Simulation summary

Pca2_1 ZrO2:Si with 3.12% Si on the cation sublattice and 1.56% uncompensated O vacancies on the O sublattice, stress-free, one quasi-random Zr31SiO63 cell, uniform polarization reversal with oxygen crossing the cation planes, through Pbcm | DFT-r2SCAN (remark: the same calculation in r2SCAN+rVV10 missed its lab check; real films switch at far lower fields) | forward intrinsic coercive field (maximum-slope estimate from the switching path) 16.7 MV/cm | intrinsic coercive field from max. dE/dP along the path, backward switching 16.5 MV/cm
HfO2 in the polar orthorhombic Pca2_1 phase, (111) film at +2% biaxial strain, uniform polarization reversal with oxygen crossing the cation planes, through Pbcm | DFT (LDA) (remark: the same calculation in r2SCAN+rVV10 missed its lab check; real films switch at far lower fields) | forward intrinsic coercive field (maximum-slope estimate from the switching path) 19.1 MV/cm | intrinsic coercive field from max. dE/dP along the path, backward switching 19.1 MV/cm
polar orthorhombic ZrO2 (space group Pca2_1) with 6.25% of the cations replaced by Y and 6.25% by Ta, (001) film at -2% biaxial strain, one quasi-random Zr28Y2Ta2O64 cell, uniform polarization reversal with the polar and spacer layers swapping roles | DFT-r2SCAN (remark: the same calculation in r2SCAN+rVV10 missed its lab check; real films switch at far lower fields) | forward intrinsic coercive field (maximum-slope estimate from the switching path) 9.7 MV/cm | intrinsic coercive field from max. dE/dP along the path, backward switching 10.3 MV/cm
Nb,N-codoped polar orthorhombic ZrO2 (Pca2₁) with Nb on 3.12% of cation sites and N on 1.56% of anion sites, stress-free, one quasi-random Zr31NbO63N cell, uniform polarization reversal with oxygen crossing the cation planes, through Pbcm | r2SCAN+rVV10 (remark: this method missed its lab check; real films switch at far lower fields) | forward intrinsic coercive field (maximum-slope estimate from the switching path) 13.7 MV/cm | intrinsic coercive field from max. dE/dP along the path, backward switching 13.3 MV/cm
Sc-doped wurtzite GaN with Sc on 8.33% of cation sites, (0001) film at +2% biaxial strain, one quasi-random Ga44Sc4N48 cell, uniform polarization reversal through the layered hexagonal structure | DFT-r2SCAN (remark: the same calculation in r2SCAN+rVV10 missed its lab check; real films switch at far lower fields) | forward intrinsic coercive field (maximum-slope estimate from the switching path) 33.5 MV/cm | intrinsic coercive field from max. dE/dP along the path, backward switching 33.6 MV/cm
wurtzite GaN with In on 16.7% of the cation sites, stress-free, one quasi-random Ga40In8N48 cell, uniform polarization reversal through the layered hexagonal structure | r2SCAN+rVV10 (remark: this method missed its lab check; real films switch at far lower fields) | forward intrinsic coercive field (maximum-slope estimate from the switching path) 38.1 MV/cm | intrinsic coercive field from max. dE/dP along the path, backward switching 38.0 MV/cm
polar orthorhombic (Pca21) ZrO2 with Y on 6.25% of the cation sites and F on 3.12% of the anion sites, stress-free, one quasi-random Zr30Y2O62F2 cell, uniform polarization reversal with the polar and spacer layers swapping roles | DFT-PBEsol (remark: the same calculation in r2SCAN+rVV10 missed its lab check; real films switch at far lower fields) | forward intrinsic coercive field (maximum-slope estimate from the switching path) 10.0 MV/cm | intrinsic coercive field from max. dE/dP along the path, backward switching 6.4 MV/cm
polar orthorhombic Hf0.5Zr0.5O2 (space group Pca2_1) with 6.25% of the cations replaced by Ca and 12.5% by Nb, stress-free, one quasi-random Hf13Zr13Nb4Ca2O64 cell, uniform polarization reversal with the polar and spacer layers swapping roles | DFT (LDA) (remark: the same calculation in r2SCAN+rVV10 missed its lab check; real films switch at far lower fields) | forward intrinsic coercive field (maximum-slope estimate from the switching path) 10.0 MV/cm | intrinsic coercive field from max. dE/dP along the path, backward switching 11.0 MV/cm
Hf0.5Zr0.5O2 (Pca2₁) doped with Ti at 12.5% of the cation sublattice, stress-free, one quasi-random Hf14Zr14Ti4O64 cell, uniform polarization reversal with the polar and spacer layers swapping roles | DFT (LDA) (remark: the same calculation in r2SCAN+rVV10 missed its lab check; another path to the same state is lower; real films switch at far lower fields) | forward intrinsic coercive field (maximum-slope estimate from the switching path) 15.3 MV/cm | intrinsic coercive field from max. dE/dP along the path, backward switching 15.3 MV/cm
orthorhombic Pca2_1 Hf0.5Zr0.5O2 with Al and Ga on 3.12% and 3.12% of the cation sites and compensating V_O on 1.56% of the O sites, stress-free, one quasi-random Hf15Zr15AlGaO63 cell, uniform polarization reversal through the tetragonal structure | DFT-r2SCAN (remark: the same calculation in r2SCAN+rVV10 missed its lab check; the tetragonal structure is distorted; real films switch at far lower fields) | forward intrinsic coercive field (maximum-slope estimate from the switching path) 8.5 MV/cm | intrinsic coercive field from max. dE/dP along the path, backward switching 5.5 MV/cm
polar orthorhombic (Pca21) Hf0.5Zr0.5O2 with Gd on 3.12% of the cation sites, Sc on 3.12% of the cation sites and compensating vacancies on 1.56% of the O sites, stress-free, one quasi-random Hf15Zr15GdScO63 cell, uniform polarization reversal through the tetragonal structure | DFT (LDA) (remark: the same calculation in r2SCAN+rVV10 missed its lab check; real films switch at far lower fields) | forward intrinsic coercive field (maximum-slope estimate from the switching path) 8.5 MV/cm | intrinsic coercive field from max. dE/dP along the path, backward switching 7.9 MV/cm
ZrO2 (Pca2₁) doped with Ti at 6.25% of the cation sublattice, (111) film at -2% biaxial strain, one quasi-random Zr30Ti2O64 cell, uniform polarization reversal with the polar and spacer layers swapping roles | DFT-PBEsol (remark: the same calculation in r2SCAN+rVV10 missed its lab check; real films switch at far lower fields) | forward intrinsic coercive field (maximum-slope estimate from the switching path) 8.3 MV/cm | intrinsic coercive field from max. dE/dP along the path, backward switching 8.3 MV/cm
wurtzite GaN co-doped with Be on 2.08% of cation sites and O on 2.08% of anion sites, stress-free, one quasi-random Ga47BeN47O cell, uniform polarization reversal through the layered hexagonal structure | r2SCAN+rVV10 (remark: this method missed its lab check; real films switch at far lower fields) | forward intrinsic coercive field (maximum-slope estimate from the switching path) 39.0 MV/cm | intrinsic coercive field from max. dE/dP along the path, backward switching 39.2 MV/cm
polar orthorhombic (Pca21) Hf0.5Zr0.5O2 with Gd on 6.25% of the cation sites, Ti on 3.12% of the cation sites and compensating vacancies on 1.56% of the O sites, stress-free, one quasi-random Zr15Hf14Gd2TiO63 cell, uniform polarization reversal through the tetragonal structure | r2SCAN+rVV10 (remark: this method missed its lab check; real films switch at far lower fields) | forward intrinsic coercive field (maximum-slope estimate from the switching path) 9.1 MV/cm | intrinsic coercive field from max. dE/dP along the path, backward switching 9.1 MV/cm
polar orthorhombic (Pca21) HfO2 with Ca on 3.12% of the cation sites, compensating vacancies on 1.56% of the O sites and uncompensated vacancies on 1.56% of the O sites, stress-free, one quasi-random Hf31CaO62 cell, uniform polarization reversal with the polar and spacer layers swapping roles | DFT (LDA) (remark: the same calculation in r2SCAN+rVV10 missed its lab check; real films switch at far lower fields) | forward intrinsic coercive field (maximum-slope estimate from the switching path) 14.4 MV/cm | intrinsic coercive field from max. dE/dP along the path, backward switching 10.5 MV/cm
orthorhombic Pca2_1 ZrO2 with Y and Ce on 6.25% and 3.12% of the cation sites and compensating V_O on 1.56% of the O sites, stress-free, one quasi-random Zr29Y2CeO63 cell, uniform polarization reversal through the tetragonal structure | DFT (LDA) (remark: the same calculation in r2SCAN+rVV10 missed its lab check; real films switch at far lower fields) | forward intrinsic coercive field (maximum-slope estimate from the switching path) 8.3 MV/cm | intrinsic coercive field from max. dE/dP along the path, backward switching 8.1 MV/cm
polar orthorhombic HfO2 (space group Pca2_1) with 6.25% of the cations replaced by In and 6.25% by Ta, stress-free, one quasi-random Hf28In2Ta2O64 cell, uniform polarization reversal with the polar and spacer layers swapping roles | DFT-PBEsol (remark: the same calculation in r2SCAN+rVV10 missed its lab check; real films switch at far lower fields) | forward intrinsic coercive field (maximum-slope estimate from the switching path) 14.3 MV/cm | intrinsic coercive field from max. dE/dP along the path, backward switching 15.1 MV/cm
polar orthorhombic Hf0.5Zr0.5O2 (space group 29) with cation-site Ga at 6.25% and compensating O vacancies on 1.56% of the O sublattice, (001) film at -2% biaxial strain, one quasi-random Hf15Zr15Ga2O63 cell, uniform polarization reversal through the tetragonal structure | DFT (LDA) (remark: the same calculation in r2SCAN+rVV10 missed its lab check; real films switch at far lower fields) | forward intrinsic coercive field (maximum-slope estimate from the switching path) 11.1 MV/cm | intrinsic coercive field from max. dE/dP along the path, backward switching 7.2 MV/cm
Gd-doped wurtzite GaN with Gd on 8.33% of cation sites, (0001) film at +3% biaxial strain, one quasi-random Ga44Gd4N48 cell, uniform polarization reversal through the layered hexagonal structure | DFT (LDA) (remark: the same calculation in r2SCAN+rVV10 missed its lab check; real films switch at far lower fields) | forward intrinsic coercive field (maximum-slope estimate from the switching path) 31.0 MV/cm | intrinsic coercive field from max. dE/dP along the path, backward switching 31.0 MV/cm
polar orthorhombic ZrO2 (space group 29) with cation-site Gd at 6.25% and compensating O vacancies on 1.56% of the O sublattice, (111) film at +2% biaxial strain, one quasi-random Zr30Gd2O63 cell, uniform polarization reversal with oxygen crossing the cation planes, through Pbcm | DFT-r2SCAN (remark: the same calculation in r2SCAN+rVV10 missed its lab check; real films switch at far lower fields) | forward intrinsic coercive field (maximum-slope estimate from the switching path) 15.9 MV/cm | intrinsic coercive field from max. dE/dP along the path, backward switching 15.6 MV/cm
wurtzite Al0.83Sc0.17N with In on 2.08% of the cation sites, stress-free, one quasi-random Al39Sc8InN48 cell, uniform polarization reversal through the layered hexagonal structure | DFT-PBEsol (remark: the same calculation in r2SCAN+rVV10 missed its lab check; real films switch at far lower fields) | forward intrinsic coercive field (maximum-slope estimate from the switching path) 18.2 MV/cm | intrinsic coercive field from max. dE/dP along the path, backward switching 18.3 MV/cm
Hf0.5Zr0.5O2 (Pca2₁) doped with Ce at 6.25% of the cation sublattice, (001) film at +2% biaxial strain, one quasi-random Hf15Zr15Ce2O64 cell, uniform polarization reversal through the tetragonal structure | DFT-PBEsol (remark: the same calculation in r2SCAN+rVV10 missed its lab check; the tetragonal structure is no minimum here, so the path may pass by others; real films switch at far lower fields) | forward intrinsic coercive field (maximum-slope estimate from the switching path) 10.0 MV/cm | intrinsic coercive field from max. dE/dP along the path, backward switching 10.7 MV/cm
orthorhombic Pca2_1 HfO2 with Al and Y on 6.25% and 6.25% of the cation sites and compensating V_O on 3.12% of the O sites, stress-free, one quasi-random Hf28Al2Y2O62 cell, uniform polarization reversal with the polar and spacer layers swapping roles | r2SCAN+rVV10 (remark: this method missed its lab check; the polar phase is strongly distorted; real films switch at far lower fields) | forward intrinsic coercive field (maximum-slope estimate from the switching path) 7.1 MV/cm | intrinsic coercive field from max. dE/dP along the path, backward switching 4.3 MV/cm
polar orthorhombic HfO2 (space group 29) with cation-site In at 18.8% and compensating O vacancies on 4.69% of the O sublattice, stress-free, one quasi-random Hf26In6O61 cell, uniform polarization reversal with oxygen crossing the cation planes, through Pbcm | r2SCAN+rVV10 (remark: this method missed its lab check; real films switch at far lower fields) | forward intrinsic coercive field (maximum-slope estimate from the switching path) 26.3 MV/cm | intrinsic coercive field from max. dE/dP along the path, backward switching 19.1 MV/cm